Crystal & Case & Method & Remark & Result \\
\hline
hydroxylated (101) surface of α-cristobalite SiO$_{2}$, 4.9 OH nm⁻², all single silanols & reaction O-H* + SiMe3(OMe) + MeNH2 → O-SiMe3* + MeOH + MeNH2 (first ligand exchange), 1.63 nm² surface cell & RPBE//r²SCAN+rVV10 & not checked against measurements & co-adsorption energy of both molecules before reaction (negative if bound) -0.33 eV; reaction energy (from the separated reactants to the separated products) -0.05 eV; reaction energy (from the separated reactants to the separated products, at the best site found) -0.09 eV; reaction energy (from the separated reactants to the adsorbed products, before desorption) -0.17 eV; desorption energy of both gaseous products 0.12 eV \\
H-Si(110) surface with each top Si atom singly terminated & etch step (*Si)(*SiH)SiF2 + HF(g) + NH3(g) → (*SiH)SiF3 + *SiH + NH3(g) (HF breaking the Si-Si back bond, with NH3 as the proton's relay; once the site has reacted with 1 HF), 1.25 nm² surface cell & HSE06-D3(BJ)//r²SCAN+rVV10 with a ωB97M-V cluster correction & not checked against measurements & co-adsorption energy of both molecules before reaction (negative if bound) -0.89 eV; reaction energy (from the separated reactants to the separated products) -2.02 eV; reaction energy (from the separated reactants to the adsorbed products, before desorption) -2.26 eV; desorption energy of the gaseous product 0.24 eV \\